First-principles data

formula, symmetry, functional, remark, maximum zone-center phonon frequency (no LO-TO splitting) [1/cm]
Nb6 Ta1 Zn1, No. 200, DFT (PBEsol), without LO-TO splitting, 264